First-principles data

formula  symmetry  system  method  remark  result
MgCdZn<sub>4</sub>Te<sub>6</sub>  P3m1, No. 156  -  HSE  -  atomic volume 30.8 Å3/atom
TiRu<sub>4</sub>Al<sub>3</sub>  P4/mmm, No. 123  -  PET-OMat-S (machine-learned potential)  -  modulus of rigidity (Hill average) 95.61 GPa; VRH-averaged elastic modulus E 247.1 GPa; elastic stiffness coefficient c<sub>11</sub> 321.3 GPa; elastic stiffness coefficient c<sub>12</sub> 140.9 GPa; elastic stiffness coefficient c<sub>13</sub> 135.7 GPa; elastic stiffness coefficient c<sub>33</sub> 316.0 GPa
Pu2SOCl2  P-4m2  -  r²SCAN  -  largest on-site spin moment 5.052 Bohr magnetons
BaCoCu<sub>2</sub>  R-3m, No. 166  -  v2-sregTM  -  N(E) within ~0.2 eV of E<sub>F</sub> 1.282 states/eV per atom; Fermi-surface average of v<sub>F</sub> 1.690 10⁵ m/s; spin polarisation near the Fermi level -60.02 %; largest on-site spin moment 1.536 Bohr magnetons
Rh<sub>3</sub>ReAs<sub>4</sub>  Pm, No. 6  +2% biaxial strain in the (001) plane, other dimensions held  PET-OMAD-S (machine-learned potential)  -  strain energy per atom 14.81 meV atom⁻¹; mean in-plane stress σ<sub>∥</sub> (positive = tensile) 7.367 GPa
Sr<sub>4</sub>Ni<sub>5</sub>Pd<sub>3</sub>Sn<sub>2</sub>Ge<sub>6</sub>  Fmm2, No. 42  -  MACE-MPA-0 (machine-learned potential)  without LO-TO splitting  highest Γ-point phonon frequency 202 cm^-1
YRu<sub>2</sub>Cd<sub>3</sub>  P6/mmm, No. 191  at 10 GPa  SG4  -  atomic volume 18.2 Å3/atom
Ge<sub>3</sub>Sn<sub>2</sub>SeTe<sub>4</sub>  Imm2, No. 44  +1% biaxial strain in the (001) plane  r²SCAN  -  atomic volume 29.4 Å3/atom